First-principles data

the ordered AlAs0.5Sb0.5 (11-20) surface (P3m1) (10.4 Å thin film) was studied in HSE12, where its computed smallest direct gap equals 2.063 eV.

Within HISS, the (001) surface of Pb2SeO4F2 (C2/c) (8.3 Å film) is found to have an electron affinity of 1.81 eV.

A sheet of VSnS2Se2 (Pm) (2 layers) was studied in LDA (remark: doubtful), where its work function equals 5.85 eV.

A film, in (001) orientation, of Au2Cu3Al2 (thickness ≈ 13 Å, indices referred to the ordered cell) was studied in HSE06, where its density of states within about 0.2 eV of the Fermi level equals 0.318 states/eV per atom.

the Nb2Fe (100) surface (I4/mcm) (6.0 Å thin film) was studied in r2SCAN, where its work function equals 4.09 eV.

Within HSE06, a neutral Ca vacancy in Ca3Al3Si2TaO14 (P321) (46-atom cell) is found to have a computed widest gap near the Fermi level of 4.533 eV, a computed gap between filled and empty levels of 0.591 eV, a net spin moment of the cell of 2 μB and a largest spin moment on one atom of 0.625 μB.

A neutral vacancy on the Se sublattice in Mg2Cd2S3Se (R3m) (32-site supercell, all Δμ = 0 relative to the elemental phases) was studied in SevenNet-l3i5 (machine-learned potential), where its defect formation energy equals 2.62 eV.

the Ba2PtSi (11-20) surface (R3m) (6.5 Å thin film) was studied in r²SCAN+SOC, where its work function equals 2.46 eV.

A neutral Ge vacancy (site 1 of 7) in SnGe13 (Imm2) (28-atom cell, Ge-rich) was studied in PBEsol, where its defect formation energy equals 1.59 eV.

FeTa2S6 (C2/m) was studied in r2SCAN, where its density of states within about 0.2 eV of the Fermi level equals 0.162 states/eV per atom, its spin polarisation near the Fermi level equals -18.56 % and its largest spin moment on one atom equals 2.476 μB.

Within rev-vdW-DF2, Sr2PtPd3Ga4 (P-4m2) is found to have a density of states within about 0.4 eV of the Fermi level of 0.512 states/eV per atom.

A substitutional Nb impurity at the Mg site in Mg2Si (dimagnesium silicide) (Fm-3m) (6.25% Nb-doped) was studied in LDA (remark: doubtful), where its net spin moment of the cell equals 0.474 μB and its largest spin moment on one atom equals 0.098 μB.

the YSc3Ni4 (10-10) surface (R-3m) (3.8 Å thin film) was studied in PBEsol, where its surface energy equals 1.52 J/m².

Within r²SCAN+D3(BJ), a substitutional As impurity at the Se site (site 2 of 4) in In3Ga5Se4S4 (P3m1) (site fraction 1/12) (remark: doubtful) is found to have a net spin moment of the cell of 0.104 μB and a largest spin moment on one atom of 0.035 μB.

A neutral native Li interstitial in Li2MgRuO4 (P2/m) (32-site supercell, all Δμ = 0 relative to the elemental phases) was studied in PBEsol (remark: doubtful), where its defect formation energy equals -0.83 eV.

Cu5AuSn2 (Amm2) was studied in MS2 (remark: doubtful: it includes the strain energy of another functional's geometry), where its energy of formation equals -0.05 eV per atom.

Within HSE06, a substitutional Be impurity at the Mg site (site 1 of 2) in MgBiO3 (R3) (site fraction 1/8) (remark: doubtful: it includes the strain energy of another functional's geometry) is found to have a substitution energy of 1.82 eV.

Within HSE06, the (100) surface of HgZn2SSe2 (I-4m2) (6.0 Å film) is found to have a mean distance to the nearest neighbour of 2.416 Å, a distance between the film's outermost nuclei of 4.580 Å and a shortest distance between two atoms of 2.313 Å.

A substitutional Si impurity at the C site in alpha-niobium hemicarbide (Pnma) (site fraction 1/8) was studied in r2SCAN, where its substitution energy equals 3.13 eV.

Within HISS, MgHg2MnTe4 (P-4m2) is found to have a largest spin moment on one atom of 4.704 μB.

Within HSE06, a substitutional P impurity at the S site (next to 2 Cu and 1 V) in RbCu2VS4 (Ama2) (site fraction 1/16) is found to have a lattice constant a of 7.561 Å, a lattice constant b of 18.55 Å, a lattice constant c of 5.449 Å, a mean distance from the doped site to its 3 nearest neighbours of 2.253 Å and a change in volume per atom of 0.324 %.

Within HISS, the Mg2AgGaSe4 (100) surface (I-42m) (11.9 Å thin film) is found to have an electron affinity of 4.54 eV.

Hf2VC3 (P-3m1) was studied in r2SCAN, where its volume equals 11.2 Å³ per atom.

Within LDA, the (100) surface of Hf2Sn (I4/mcm) (13.6 Å film) is found to have a work function of 3.39 eV.

A neutral Sc antisite on the Y site in YSc2Rh3 (P4/mmm) (24-site supercell, all Δμ = 0 relative to the elemental phases) was studied in r2SCAN, where its defect formation energy equals -0.37 eV.

Within HSE06, the Sc8C2O (110) surface (C2/m) (16.8 Å thin film) is found to have a density of states within about 0.2 eV of the Fermi level of 0.747 states/eV per atom.

A substitutional Cd impurity at the Y site in Y2C3N6 (C2/m) (site fraction 1/8) was studied in PBEsol, where its net spin moment of the cell equals 1 μB and its largest spin moment on one atom equals 0.087 μB.

Within HSE06, a neutral O interstitial in MnCoPd6 (P4/mmm) (32-atom cell) (remark: doubtful) is found to have a net spin moment of the cell of 33.72 μB.

Ba5O4 (I4/m) was studied in MACE-MPA-0 (machine-learned potential), where its energy of formation equals -2.26 eV per atom.

MnPt7Si2 (I4/mmm) was studied in LDA (remark: not the ground state), where its net moment equals 0.42 μB per atom.

the Cu2ZrF8 (101) surface (I422) (9.4 Å thin film) was studied in HSE06, where its ionization potential equals 10.58 eV.

Within r²SCAN+rVV10, a substitutional Mn impurity at the Ge site in Cr3Ge (Pm-3n) (site fraction 1/8) is found to have a substitution energy of 1.02 eV.